Task: estimate the r2SCAN + Landauer transport result for Al solutes at the symmetric Σ11 (113)[1-10] tilt boundary in fcc Ir (substituting for Ir, 2.72 solute atoms per nm²) (remark: this method missed its lab check on pure metals' clean boundaries; may not be converged).
Answer: ΔRA relative to the clean boundary 0.193 fΩ m², area-normalized resistance 0.477 fΩ m², mean probability of electron backscattering at the interface 49.3 % and Landauer G/A 1.033 ×10¹⁵ S/m²

Task: estimate the LAK + Landauer transport result for P at the Σ11 (113)[1-10] symmetric tilt grain boundary in fcc Rh (interstitial, 2.78 solute atoms per nm²) (remark: the same calculation in r2SCAN missed its lab check on pure metals' clean boundaries; may not be converged).
Answer: ΔRA relative to the clean boundary 0.099 fΩ m², area-normalized resistance 0.285 fΩ m², mean probability of electron backscattering at the interface 40.4 % and Landauer G/A 1.420 ×10¹⁵ S/m²

Task: estimate the LAK + Landauer transport result for the hcp Ru (10-12)[1-210] symmetrical tilt grain boundary containing Cl (substituting for Ru, 1.46 solute atoms per nm²) (remark: the same calculation in r2SCAN missed its lab check on pure metals' clean boundaries; may not be converged).
Answer: ΔRA relative to the clean boundary 0.053 fΩ m², area-normalized resistance 0.603 fΩ m², mean probability of electron backscattering at the interface 51.3 % and Landauer G/A 0.8512 ×10¹⁵ S/m²

Task: estimate the LAK + Landauer transport result for RuAl (CsCl structure) Σ3 (111)[1-10] STGB containing interstitial H (6.49 solute atoms per nm²) (remark: the same calculation in r2SCAN missed its lab check on pure metals' clean boundaries; may not be converged).
Answer: ΔRA relative to the clean boundary 0.24 fΩ m², area-normalized resistance 1.77 fΩ m², mean probability of electron backscattering at the interface 71.0 % and Landauer G/A 0.4021 ×10¹⁵ S/m²

Task: estimate the LAK + Landauer transport result for Mg solutes at the symmetric Σ11 (113)[1-10] tilt boundary in fcc Cu (substituting for Cu, 4.72 solute atoms per nm²) (remark: the same calculation in r2SCAN missed its lab check on pure metals' clean boundaries; may not be converged).
Answer: ΔRA relative to the clean boundary 0.0477 fΩ m², area-normalized resistance 0.115 fΩ m², mean probability of electron backscattering at the interface 11.5 % and Landauer G/A 1.002 ×10¹⁵ S/m²

Task: estimate the r2SCAN + Landauer transport result for NiAl (CsCl structure) Σ3 (111)[1-10] STGB containing interstitial F (1.76 solute atoms per nm²) (remark: this method missed its lab check on pure metals' clean boundaries; may not be converged).
Answer: ΔRA relative to the clean boundary 0.183 fΩ m², area-normalized resistance 0.882 fΩ m², mean probability of electron backscattering at the interface 48.8 % and Landauer G/A 0.5532 ×10¹⁵ S/m²

Task: estimate the r2SCAN + Landauer transport result for S segregated to the Σ3 (112)[1-10] coherent twin STGB in body-centred cubic Mo (substituting for Mo, 2.74 solute atoms per nm²) (remark: this method missed its lab check on pure metals' clean boundaries; may not be converged).
Answer: ΔRA relative to the clean boundary 0.245 fΩ m², area-normalized resistance 0.905 fΩ m², mean probability of electron backscattering at the interface 52.0 % and Landauer G/A 0.5750 ×10¹⁵ S/m²

Task: estimate the LAK + Landauer transport result for substitutional Mo on Si sites at the Σ11 (113)[1-10] STGB in fluorite CoSi2 (2.13 solute atoms per nm²) (remark: the same calculation in r2SCAN missed its lab check on pure metals' clean boundaries; may not be converged).
Answer: ΔRA relative to the clean boundary 2.27 fΩ m², area-normalized resistance 4.34 fΩ m², mean probability of electron backscattering at the interface 77.5 % and Landauer G/A 0.1788 ×10¹⁵ S/m²

Task: estimate the LAK + Landauer transport result for Ni substituting for Si at the asymmetric 104° grain boundary (2 -3 5)/(-1 0 -1) in MnP-type NiSi (lowest arrangement found, 1.58 antisite atoms per nm²) (remark: the same calculation in r2SCAN missed its lab check on pure metals' clean boundaries; includes any change in the boundary's own structure; may depend on the cell's size; may not be converged).
Answer: ΔRA relative to the clean boundary -0.011 fΩ m²

Q: What does r2SCAN + Landauer transport give for Mo-site Zn in the (112)[1-10] symmetric tilt GB of MoSi2 (C11b) (1.22 solute atoms per nm²) (remark: this method missed its lab check on pure metals' clean boundaries; may not be converged; sensitive to the cell, as the crystal has few channels)?
A: The ΔRA relative to the clean boundary is -2.1 fΩ m², the area-normalized resistance is 12.8 fΩ m², the mean probability of electron backscattering at the interface is 62.4 % and the Landauer G/A is 0.04879 ×10¹⁵ S/m².